When the reaction SiH4(g) → SiH3* + H* (dissociative adsorption) at the two atoms of one dimer (bare Si and bare Si) on clean Si(001)-2×1 with +1.5% in-plane biaxial strain (A = 2.44 nm² per surface cell) is calculated with r2SCAN+rVV10, the Si-Si distance at the transition state (a bond that the reaction forms) is 2.82 Å, the H-Si distance at the transition state (a bond that the reaction forms) is 1.61 Å, the Si-H distance at the transition state (a bond that the reaction breaks) is 1.70 Å and the lower bound on the transition state's imaginary frequency is 161 cm-1.